Simulation summary

| crystal | symmetry | system | theory | remark | result |
|---|---|---|---|---|---|
| bulk solid La2O3 | P-3m1 | etch reaction 1/2 La2O3(s) + 3 Hacac(g) → La(acac)3(g) + 1.5 H2O(g) | HSE06-D3(BJ)//r2SCAN+rVV10 | only r2SCAN+rVV10 has a lab check's verdict | overall reaction energy per atom removed -0.16 eV |
| pristine Ru(0001) | - | reaction MoOF4 → MoF4* + O*, 1.01 nm² cell | rev-vdW-DF2//r2SCAN+rVV10 | r2SCAN+rVV10 missed its lab check on barriers; a lower path may exist; a structure isn't fully relaxed; an unconfirmed saddle; the adsorbed molecule has a nearly broken bond | activation barrier (from the adsorbed state) 0.37 eV |
| OH-covered m-HfO2(001) with 7.6 nm⁻² bridge-bonded OH | - | etch step HBr(g) → Br (on 1 Hf) + H (on 1 O) (HBr splitting its H-Br bond, starting over Hf and O), 1.06 nm² cell | r2SCAN+rVV10 | not checked against measurements; no saddle was found | activation barrier (from the start of the path) 0.00 eV |
| freestanding (001)-oriented ZrO2 thin film 6 cation layers thick, cut from the ferroelectric orthorhombic Pca2_1 phase | - | polar axis c, with 2 × (O added as a peroxide) on each face per 27 Å² cell, faces named by its polarization as cut | HSE06 on r2SCAN+rVV10 geometries | not checked against measurements; the film left that phase as it relaxed, and what it became depends on the search; rough, as the bare film leaves this phase | energy change from the bare film (per O added as a peroxide, taking up O2, negative if favorable) 0.266 eV |
| the gas-phase dissociative electron attachment e⁻ + Hthd → (CH3)3CCCHC(O)C(CH3)3⁻ + OH | - | parent molecule: 2,2,6,6-tetramethyl-3,5-heptanedione (enol) | r2SCAN-D4//ωB97X-D3(BJ) | not checked against measurements | thermochemical threshold energy at 0 K 3.71 eV |
| amorphous 2:2:1 indium-gallium-zinc oxide | - | O atom (bonded to 2 Ga and 1 Zn; 3.71 Å from the defect) at interstitial H (charge -1; as H on metal; nearest metals In at 1.8 Å, Ga at 2.7 Å, In at 2.9 Å, Ga at 3.3 Å and Ga at 3.7 Å) | r2SCAN | such values missed their lab check; a learned potential made the glass; usually not the lowest form at this charge; includes a lasting rearrangement of the glass | quadrupole coupling C_Q of ¹⁷O 5.50 MHz; field-gradient asymmetry η 0.58 |
| TiN | Fm-3m | Au migration by the interstitial mechanism | r2SCAN | - | Bader charge of Au (at the transition state) 0.07 e; magnetic moment of Au (at the transition state) 0.0 μB; relaxation volume (at the transition state) 29.6 Å³; shortest Au-N distance (at the transition state) 1.93 Å; shortest Au-Ti distance (at the transition state) 2.23 Å |
| amorphous indium-zinc oxide (1:5 In:Zn) | - | O atom (bonded to 2 In and 1 Zn; to 1 In and 3 Zn without the defect; 2.18 Å from the defect) at an O vacancy (charge +2; the missing O was bonded to 3 In; nearest metals In at 2.1 Å, In at 2.3 Å, In at 2.9 Å, Zn at 2.9 Å and Zn at 3.1 Å) | r2SCAN | not checked against measurements; a learned potential made the glass; includes a lasting rearrangement of the glass; without the cell's charged background, about 0.2 eV higher per unit of positive charge; with the core hole its sign may differ | initial-state O 1s binding-energy shift (relative to its element's mean in the defect-free film) 0.20 eV; initial-state O 1s binding-energy shift (relative to the same atom without the defect) 0.43 eV |
| adsorbed Si atom on the Mo(111) surface | - | 1.9 Si atoms/nm², most stable site | rev-vdW-DF2 | this method missed its lab check on pure metals | adsorption energy (Si taken from solid Si, negative if exothermic) -1.61 eV |
| bare GaN (10-10) substrate | - | surface Ga atom (bonded to 3 N, and to In of the adsorbate; 0.1 Å above the adsorbate-free surface's top heavy atom) beside reacted InMe3 (split into CH3In (on Ga and N), CH3 (on N) and CH3 (on Ga)), coverage 1.01 per nm² | r2SCAN on r2SCAN+rVV10 geometries | other products may be lower | Bader charge of Ga (ground state) 1.22 e; Bader charge of Ga (with the core hole, counting its charge) 1.34 e |
| InGaZnO4 | P2/m | Os on Ga's site, with its cations ordered, net spin 1 μB at charge +2 and 0 μB at charge +1 | DD-r2SCAN + one-dimensional multiphonon theory with HSE06 coupling | the spin is unsure; other routes probably dominate; such values missed their lab check badly, and real capture can be far faster | direct multiphonon capture cross-section at 300 K (electron capture at charge +2) 1e-17 cm² |
| HF-mediated Si–O bond hydrolysis in Si(OH)3–OSi(OH)3 (SiO2 cluster model) in water | - | 3 further explicit waters, etchant at 1 mol/L, associative path | PBE0-D3(BJ)/SMD//B3LYP-D4 | this method missed its lab check; the change with temperature is unreliable | log10 of the Eyring rate per bond in s⁻¹ (80 °C, 1 mol/L of etchant) -1.4 |
| w-aluminum nitride | - | Pt replacing Al (Pt_{Al}), charge -3, Pt relaxed off the site, no free-carrier scattering, 1e20 defects/cm³, averaged over directions | HSE06 (partly with r2SCAN force constants) + T-matrix and Boltzmann transport | the same calculation in r2SCAN missed its lab check on dopants that give free carriers; the defect's scattering is probably a little low | lattice thermal conductivity at 300 K (free paths limited by boundaries to 20 nm) 24.0 W/(m K); lattice thermal conductivity at 300 K (free paths limited by boundaries to 100 nm) 42.8 W/(m K); lattice thermal conductivity at 300 K (free paths limited by boundaries to 1000 nm) 57.8 W/(m K) |
| amorphous 5:1:3 indium-gallium-zinc oxide | - | O atom (bonded to 3 In and 1 Zn; 2.67 Å from the defect) at an O vacancy holding two H (charge 0; as two H on metals; the missing O was bonded to 3 In and 1 Zn; nearest metals In at 1.9 Å, In at 2.5 Å, In at 2.5 Å, Zn at 2.6 Å and In at 3.6 Å) | r2SCAN | not checked against measurements; a learned potential made the glass; with the core hole its sign may differ | initial-state O 1s binding-energy shift (relative to its element's mean in the defect-free film) 0.15 eV; initial-state O 1s binding-energy shift (relative to the same atom without the defect) 0.04 eV |
| gas-phase dissociative ionization e⁻ + InCp → In + Cp⁺ + 2 e⁻ | - | - | ωB97M-V//ωB97X-D3(BJ) | not checked against measurements | thermochemical threshold energy at 0 K 11.48 eV |
| amorphous layers of HfO2 and SiO2 between TiN(001) contacts with 1.7 × 10¹⁴ cm⁻² of additional oxygen | - | O atom (bonded to 2 Si at 1.63 to 1.65 Å with an angle of 125°; 3.9 Å into the amorphous SiO2 from the electrode's outer plane) in a stack | r2SCAN ΔSCF | atoms' shifts narrowly missed their lab check; one small model of the interface; the shift's zero is unsure by a few tenths of an eV; includes this model's interface dipole | core-level O 1s binding-energy shift (relative to the mean line 3 to 5.5 Å from the metal in the amorphous HfO2) 0.84 eV |
| aqueous conversion of [Cu(C2HO4)(H2O)2] (roughly seesaw, singlet, ligand bound by 2 carboxyl O, protonated at carboxyl O) to [Cu(C2HO4)(H2O)2] (T-shaped, singlet, ligand bound by 1 carboxyl O, protonated at carboxyl O) | - | ligand, in any protonation state: oxalate | ωB97M-V/SMD//B3LYP-D4 with no outer waters | not checked against measurements | standard Gibbs energy change at 25 °C 6.1 kJ/mol |
| zinc-blende CdS | F-43m | Ta on Cd's site | DD-RSH-CAM | spin-orbit coupling matters here, and is left out; less sure for a partly filled d or f shell | transition level above valence band (+3/+2) 1.33 eV; transition level below conduction band (+3/+2) 1.35 eV; transition level above valence band (+2/+1) 1.75 eV; transition level below conduction band (+2/+1) 0.93 eV |
| adsorbed Cu6 cluster on an α-cristobalite SiO2(101) slab with areal densities of 2.4 nm⁻² for OSi(CH3)3 and 2.4 nm⁻² for OH | - | lowest form found, unreacted with the surface | HSE06+D3(BJ)//r2SCAN+rVV10 | the same calculation in r2SCAN+rVV10 missed its lab check; may include a change of the surface itself; an atom lies within the surface | binding energy per atom against free atoms (positive if bound) 1.98 eV; energy to split into adsorbed clusters of 4 and 2 atoms 1.56 eV |
| reactant complex of the gas-phase ligand exchange WO2Cl2 + SiH3N(CH3)2 → WO2(N(CH3)2)Cl + SiH3Cl | - | singlet | PBE0-D3(BJ)//ωB97X-D3(BJ) | not checked against measurements | enthalpy at 298 K relative to the separated reactants -69.6 kJ/mol |
| gas-phase dissociative ionization e⁻ + ZnEtPh → ZnPh⁺ + C2H5 + 2 e⁻ | - | - | PBE0-D3(BJ)//ωB97X-D3(BJ) | not checked against measurements | thermochemical threshold energy at 0 K 9.84 eV |
| gas-phase dissociative ionization e⁻ + SiF2(OSiMe3) → SiF(OSiMe3) + F⁺ + 2 e⁻ | - | - | B2GP-PLYP-D3(BJ)//ωB97X-D3(BJ) | not checked against measurements | thermochemical threshold energy at 0 K 21.96 eV |
| gas-phase reaction CuCl(PF3) → CuCl + PF3 | - | - | a collision-limit estimate on ωB97M-V//PBE0-D3(BJ) | not checked against measurements; unsure, as CCSD(T) disagrees | log10 of an upper bound on the high-pressure rate constant in s⁻¹ (200 °C) 2.4; log10 of an upper bound on the high-pressure rate constant in s⁻¹ (300 °C) 5.1; log10 of an upper bound on the high-pressure rate constant in s⁻¹ (400 °C) 7.0 |
| the gas-phase dissociative electron attachment e⁻ + InMe3(thf) → InMe2(thf) + CH3⁻ | - | thf: tetrahydrofuran | ωB97M-V//ωB97X-D3(BJ) | not checked against measurements | thermochemical threshold energy at 0 K 2.81 eV |
| C2H5(ads) → C2H4(ads) + H(ads) on CoAl(110) | - | - | non-spin-polarized r2SCAN+rVV10//rev-vdW-DF2 in VASP | the same calculation in rev-vdW-DF2 missed its lab check; these minima needn't be the lowest | forward barrier from the local minimum just before the transition state 0.058 eV; reverse barrier from the local minimum just after the transition state 0.665 eV |
| gas-phase reaction SbH2(NHtBu) → SbH2(NH2) + Me2C=CH2 | - | - | transition-state theory on PBE0-D3(BJ) | not checked against measurements | log10 of the high-pressure rate constant in s⁻¹ (200 °C) -15.3; log10 of the high-pressure rate constant in s⁻¹ (300 °C) -10.3; log10 of the high-pressure rate constant in s⁻¹ (400 °C) -6.7 |
| diamond cubic Si | Fd-3m | interstitial Re, charge -1, spin 1, about Td symmetry, nucleus: Si with 4 Si at 2.35 to 2.36 Å, 5.94 Å from the atom with the most spin, mean of 12 alike | PBEsol on HSE06 geometries | sensitive to the k-mesh | net spin on the atom (in its Voronoi cell) 0.014 electrons |
| gas-phase reaction TaCl3 → TaCl2 + Cl | - | - | a collision-limit estimate on r2SCAN-D4//PBE0-D3(BJ) with Lindemann falloff | not checked against measurements; a ground state's spin is unsure; the products need a change of spin | log10 of an upper bound on the rate constant in s⁻¹ (300 °C, in 100 Pa of N2) -28.5 |
| aqueous [Zn(C6H5N3)(H2O)5]²⁺ | - | octahedral, singlet, ligand bound by 1 ring N, protonated at ring N; ligand, in any protonation state: benzotriazole | B3LYP-D4/C-PCM with no outer waters | - | bond length from Zn to the ligand's ring N 2.087 Å; shortest bond length from Zn to water 2.139 Å; longest bond length from Zn to water 2.160 Å |
| carbon-doped oxide (SiCOH) with one CH3 for every three Si (amorphous Si30C10O55H30 model) | - | reaction Si-O + H2O → Si-OH + H-O of one molecule with one Si-O bond, at one 1.63 Å bond picked for a low product, with the attacked Si bonded to 3 O and 1 C, and the leaving O to 2 Si at an angle of 151° to the bond | r2SCAN on r2SCAN+rVV10 geometries | not checked against measurements; the glass is a bond-switching model | energy of the molecule beside the bond before it reacts (relative to the free gas and the empty glass) 0.18 eV |
| tetragonal Al5Ni2Zr | I4/mmm | - | r2SCAN | not checked against measurements | share of the Fermi surface area (open sheets) 85 %; share of the Fermi surface area (closed hole pockets) 13 % |
| N3≡Ga• dangling bond near the SiO2/Al0.25Ga0.75N polar-face interfaces | - | 0.6 Å into the Al0.25Ga0.75N from interface 1, the metal face, (0001), of Al0.25Ga0.75N against SiO2, total charge 0, reaction: Ga• + H2O → Ga-OH + H | HSE06 | one path at one site in one model; the released atom ends up bonded, not free; an end point may not be fully relaxed; may include a change elsewhere in the stack; more than one step, with one saddle converged; not checked against measurements | energy of the transition state relative to the neutral dangling bond alone and H2O in the gas 0.51 eV |